thorium diffusing along a symmetric Σ3 (112)[1-10] tilt boundary in FCC iridium
functional: RPBE
remark: the same calculation in r2SCAN missed its lab check
segregation energy, E_seg, with respect to the most stable bulk site in Ir (negative for attraction): -1.94 eV